DFT results

compound; symmetry; theory; result; lab value
TiReCo4; F-43m; MACE-MPA-0 (machine-learned potential); "G_Hill 97.56 GPa; isotropic Young's modulus in the Voigt–Reuss–Hill (VRH) scheme 254.7 GPa; stiffness matrix element C11 328.6 GPa; stiffness matrix element C12 162.8 GPa; stiffness matrix element C44 108.8 GPa; isotropic Poisson ratio (VRH) 0.305"; -
La4SbAs2Te; P2/m; PET-MAD-S 1.6 (machine-learned potential); "G_Hill 34.71 GPa; isotropic Young's modulus in the Voigt–Reuss–Hill (VRH) scheme 85.89 GPa; isotropic Poisson ratio (VRH) 0.237; longitudinal sound speed in the polycrystalline material 4.037 km s⁻¹; transverse wave speed c_T in a polycrystalline solid 2.369 km s⁻¹; Θ_D (elastic) 246.2 K"; -
HfFe2Ge; Fm-3m; DFT-LDA; "G_Hill 118.2 GPa; isotropic Young's modulus in the Voigt–Reuss–Hill (VRH) scheme 303.8 GPa; stiffness matrix element C11 406.2 GPa; stiffness matrix element C12 150.9 GPa; stiffness matrix element C44 112.2 GPa; isotropic Poisson ratio (VRH) 0.285"; -
Ag₃Cu₃Ga₂; Pmmm; PET-OMat-S (machine-learned potential); "G_Hill 22.56 GPa; isotropic Young's modulus in the Voigt–Reuss–Hill (VRH) scheme 62.92 GPa; isotropic Poisson ratio (VRH) 0.394; longitudinal sound speed in the polycrystalline material 3.792 km s⁻¹; transverse wave speed c_T in a polycrystalline solid 1.584 km s⁻¹; Θ_D (elastic) 215.9 K"; -
LaGaO3; Imma; GGA-PBEsol; "G_Hill 73.06 GPa; isotropic Young's modulus in the Voigt–Reuss–Hill (VRH) scheme 192.9 GPa; isotropic Poisson ratio (VRH) 0.320; longitudinal sound speed in the polycrystalline material 6.159 km s⁻¹; transverse wave speed c_T in a polycrystalline solid 3.166 km s⁻¹"; -
4H-Ge; -; r²SCAN; "G_Hill 54.70 GPa; isotropic Young's modulus in the Voigt–Reuss–Hill (VRH) scheme 132.5 GPa; stiffness matrix element C11 152.4 GPa; stiffness matrix element C12 39.43 GPa; stiffness matrix element C13 31.42 GPa"; "Ge (Fd-3m): shear modulus = 54.6 GPa; Ge (diamond, Fd-3m): Young's modulus = 136 GPa (isotropic polycrystal average)"
InBP₂; P3m1; PET-OMat-S (machine-learned potential); "G_Hill 45.56 GPa; isotropic Young's modulus in the Voigt–Reuss–Hill (VRH) scheme 115.7 GPa; stiffness matrix element C11 118.3 GPa; stiffness matrix element C12 40.70 GPa; stiffness matrix element C13 66.78 GPa; stiffness matrix element C33 214.1 GPa"; -
Ba₆SnO₈; Fm3̄m; r²SCAN; "G_Hill 38.27 GPa; isotropic Young's modulus in the Voigt–Reuss–Hill (VRH) scheme 98.88 GPa; stiffness matrix element C12 50.96 GPa; stiffness matrix element C44 35.75 GPa; isotropic Poisson ratio (VRH) 0.292"; -
Cd₃PbTe₄; P4̄3m; r²SCAN; "G_Hill 3.94 GPa; isotropic Young's modulus in the Voigt–Reuss–Hill (VRH) scheme 11.42 GPa; stiffness matrix element C11 43.35 GPa; stiffness matrix element C12 32.35 GPa; stiffness matrix element C44 3.15 GPa"; -
ScNi₃Si₂; P6/mmm; MACE-MPA-0 (machine-learned potential); "G_Hill 94.45 GPa; isotropic Young's modulus in the Voigt–Reuss–Hill (VRH) scheme 232.8 GPa; stiffness matrix element C11 258.1 GPa; stiffness matrix element C12 67.55 GPa; stiffness matrix element C13 92.08 GPa; stiffness matrix element C33 291.6 GPa"; -
CoPt₃; P4/nmm; PET-OMat-S (machine-learned potential); "G_Hill 65.02 GPa; isotropic Young's modulus in the Voigt–Reuss–Hill (VRH) scheme 177.7 GPa; stiffness matrix element C11 363.4 GPa; stiffness matrix element C12 127.1 GPa; stiffness matrix element C13 186.6 GPa; stiffness matrix element C33 268.8 GPa"; -
Ru₄CoAl₅; P4/mmm; MACE-MPA-0 (machine-learned potential); "G_Hill 118.3 GPa; isotropic Young's modulus in the Voigt–Reuss–Hill (VRH) scheme 293.7 GPa; stiffness matrix element C11 343.0 GPa; stiffness matrix element C12 110.4 GPa; stiffness matrix element C13 110.4 GPa; stiffness matrix element C33 353.6 GPa"; -
Cd₃Mg₅Se₄Te₄; R3m; PET-OMat-S (machine-learned potential); "G_Hill 13.24 GPa; isotropic Young's modulus in the Voigt–Reuss–Hill (VRH) scheme 35.63 GPa; stiffness matrix element C11 59.86 GPa; stiffness matrix element C12 29.44 GPa; stiffness matrix element C13 25.43 GPa; stiffness matrix element C33 65.26 GPa"; -
K₄CdAs₂; R3̄m; r²SCAN; "G_Hill 7.85 GPa; isotropic Young's modulus in the Voigt–Reuss–Hill (VRH) scheme 20.26 GPa; stiffness matrix element C11 28.94 GPa; stiffness matrix element C12 9.44 GPa; stiffness matrix element C13 7.41 GPa"; -
AgZnGaS₃; Cm; PET-OMAD-S (machine-learned potential); "G_Hill 25.18 GPa; isotropic Young's modulus in the Voigt–Reuss–Hill (VRH) scheme 67.50 GPa; isotropic Poisson ratio (VRH) 0.340; longitudinal sound speed in the polycrystalline material 4.752 km s⁻¹; transverse wave speed c_T in a polycrystalline solid 2.339 km s⁻¹; Θ_D (elastic) 286.2 K"; -
GdNb₂Al₄; I4/mmm; PET-OMat-S (machine-learned potential); "G_Hill 68.05 GPa; isotropic Young's modulus in the Voigt–Reuss–Hill (VRH) scheme 166.2 GPa; stiffness matrix element C11 195.6 GPa; stiffness matrix element C12 64.26 GPa; stiffness matrix element C13 57.86 GPa; stiffness matrix element C33 151.0 GPa"; -